According to DFT-r2SCAN, Hf₆C₅N (No. 12) has a ΔEf of -1.27 eV atom⁻¹. According to vdW-DF-cx, Hf8TaTe7Se32 (C2/m) has a ΔEf of -0.69 eV atom⁻¹. At the r2SCAN+rVV10 level, monoclinic RbTaO3 (C2/m) shows a ΔEf of -2.89 eV atom⁻¹. At the r2SCAN+rVV10 level, the calcium hafnium nitride Ca₄HfN₄ (No. 2) shows a ΔEf of -1.40 eV atom⁻¹. According to DFT-r2SCAN, Mn2Co3Al (P-3m1) has a ΔEf of -0.27 eV atom⁻¹. At the r2SCAN+rVV10 level, the titanium nickel antimonide TiNiSb (No. 216) shows a ΔEf of -0.56 eV atom⁻¹. At the DFT-r2SCAN level, ordered Fe₃Ge₀.₅Si₀.₅ (No. 123) shows a ΔEf of -0.11 eV atom⁻¹. According to DFT-r2SCAN, Nb5Si3 (P63/mcm) has a ΔEf of -0.63 eV atom⁻¹. When Nb5Si3 (I4/mcm) is measured, the formation enthalpy is -452.2 kJ/mol. At the DFT-r2SCAN level, the samarium aluminum germanide Sm₂AlGe₃ (No. 62) shows a ΔEf of -0.75 eV atom⁻¹. According to DFT-r2SCAN, ordered VW₀.₅Mo₀.₅ (No. 225) has a ΔEf of -0.10 eV atom⁻¹. At the r2SCAN+rVV10 level, Sr₂Zn₃(PO₄)₂(TeO₃)₂ (No. 14) shows a ΔEf of -2.24 eV atom⁻¹. At the DFT-r2SCAN level, the Pr-Ni-In compound PrNiIn (No. 189) shows a ΔEf of -0.48 eV atom⁻¹.